Q: What does r2SCAN+rVV10 give for the etch step (*O)3Si(NH2) + HF(g) → (*O)2SiF(NH2) + *OH (HF breaking the Si-O back bond, with a neighbouring group of the surface as the proton's relay) on α-cristobalite SiO2(101) with 4.9 NH2 per nm² (1.63 nm² cell) (remark: the surface is metastable, as it has a lower form)?
A: The calculated gap between the highest occupied and lowest unoccupied levels of the thin slab before reaction, including surface states is 5.43 eV and the calculated gap between the highest occupied and lowest unoccupied levels of the thin slab with adsorbed products, including surface states is 5.12 eV.

Task: estimate the r2SCAN-D4//ωB97X-D3(BJ) result for an intermediate of the gas-phase abstraction Ta(CH3)3Cl2 + SiCl3 → Ta(CH3)3Cl + SiCl4 (doublet, with both the old and the new bonds, off the path) (remark: not checked against measurements; strong spin-orbit coupling is left out).
Answer: relative enthalpy ΔH at 298 K (isolated reactants taken as zero) -8.1 kJ mol⁻¹

Task: estimate the rev-vdW-DF2 result for the reaction MoCp2Cl2* → Mo(cyclo[CCHCHCHCH])CpCl2* + H* on Mo(110) precovered with 9.1 NH per nm² (surface cell area 1.75 nm²) (remark: this method missed its lab check on clean surfaces' barriers; the layer has a lower arrangement that the search missed; the layer rearranges into a higher form than its reference, and a lower one may exist; the barrier may be too low, as DFT didn't follow the whole path; any barrier to entering the layer is left out).
Answer: energy of the activated complex relative to the reactant in the gas phase -1.27 eV

Q: What does DFT (PBEsol) give for a single Pt adatom on a pseudomorphic Cu monolayer on Pt(111) (remark: not checked against measurements; the added element's arrangement is assumed)?
A: The hopping barrier along the easiest diffusion direction is 0.126 eV and the Ea for exchange with a surface atom is 0.172 eV.

Q: What does ωB97X-D3(BJ) give for the exchange reaction Al(CH3)2Cl(g) + SiCl(CH3)3(g) → Al(CH3)Cl2(g) + Si(CH3)4(g)?
A: The ΔS_rxn at 298 K and 1 bar is -20.5 J/(mol K) and the ΔZPVE from reactants to products is 3.2 kJ mol⁻¹.

Task: estimate the r2SCAN+rVV10 result for a free-standing (100) film of 8 cation layers cut from tetragonal (P42/nmc) HfO2 (indexed on a 3.6 × 3.6 × 5.2 Å cell, with 4 H2O taken up on each face per 37 Å² cell) (remark: not checked against measurements; it may have no barrier to the lower form; some molecules are loosely bound and turn easily; sensitive to the arrangement of H; only metastable; the k-mesh can miss a band edge).
Answer: bulk-referenced electron affinity (lower-vacuum-level side) 2.14 eV

Task: estimate the BEEF-vdW on rev-vdW-DF2 geometries result for an ordered monolayer of the phosphonic acid C12H27O3P (R-PO(OH)2 → RPO3* + H2, R = dodecyl) on bare Ir(111) (remark: this kind of calculation missed its lab check).
Answer: most stable coverage by energy per molecule (among 3.93, 4.49 and 5.24) 3.93 molecules/nm²

Task: estimate the RPBE at r2SCAN's lattice result for copper at the zinc position complexed with silicon at the zinc position (Cu_Zn–Si_Zn) in wurtzite ZnO (charge +1, C1 symmetry, local vibrational mode: the 2nd highest of 6) (remark: its lab check passed, but had no case like this).
Answer: harmonic wavenumber 816 cm-1

Q: What does RPBE//r2SCAN+rVV10 give for the etch step *In + *OH + HF(g) + NH3(g) → *In-F + H2O(g) + NH3(g) (HF turning OH into H2O, with NH3 as the proton's relay) on hydroxylated bixbyite In2O3(111) with 3.4 OH per nm² in bridging sites (1.78 nm² surface cell) (remark: not checked against measurements; a better way to the gas may need less; a higher saddle may lie on the way; includes a rearrangement after desorption; the barrier may be largely the molecule's release from another site; the saddle covers only a later part of the step)?
A: The effective activation energy Ea,eff (largest rise from any state to any subsequent state, desorption included) is 1.20 eV.

Q: What does HSE06 on r2SCAN+rVV10 geometries give for cation-codoped polar orthorhombic Hf0.5Zr0.5O2 containing Ge (6.25% of cation sites) and Ce (6.25% of cation sites) (zero stress, one Hf14Zr14Ge2Ce2O64 SQS supercell, best unconstrained minimum-energy path found for switching 32 f.u.) (remark: not checked against measurements; the path passes a structure below both polar states; its saddle is one of uniform reversal)?
A: The energy barrier for polarization reversal is 4.8 meV per formula unit.

Q: What does RPBE on r2SCAN geometries give for the Sb PKA in Sb2Te3 (tetradymite, 140-atom cell, T = 0 K, lattice relaxed with r2SCAN+rVV10, knock-on atom with 6 Te neighbours, launched along [-0.84 1 -0.16 -0.28], 14° from pointing straight at a bonded neighbour, 0.8 Å miss distance from the Te atom 3.1 Å ahead, one MD trajectory, recoil energy 10.9 eV) (remark: not checked against measurements)?
A: The stored energy of the relaxed damage is 1.13 eV.

Task: estimate the HSE06 hybrid DFT result for an O atom (bonded to 3 Zn at 1.97 to 2.08 Å and 1 Hf at 2.12 Å; 2.9 Å from the defect's centre; 0.7 Å into the amorphous InGaZn4O7 from the interface) at an O vacancy (charge +2; 2.7 Å into the amorphous InGaZn4O7 from the interface) in a stack of amorphous HfO2 on amorphous InGaZn4O7 (remark: one small model of the interface; includes a wider rearrangement of the stack).
Answer: q_IAO(O) in the ground state -1.18 e